## Sr-Ca-Ag compound SrCa5Ag6 (P2/m), neutral vacancy on the Ag sublattice (next to 6 Ag, 6 Ca and 2 Sr), supercell size: 24 atoms
r²SCAN+rVV10 results
N(E) within ~0.4 eV of E_F: 0.666 states/eV per atom

## Cr4GeSe8 (F-43m)
HSE06 results
N(E) within ~0.4 eV of E_F: 0.185 states/eV per atom
spin polarization near the Fermi level: 59.73 %
maximum local spin moment: 3.135 Bohr magnetons

## Ti-Ta-W-Ru compound TiTaWRu (P4mm)
HSE06 results
N(E) within ~0.4 eV of E_F: 0.446 states/eV per atom

## Nb6PtAl (Pm-3)
BLYP results
N(E) within ~0.4 eV of E_F: 1.185 states/eV per atom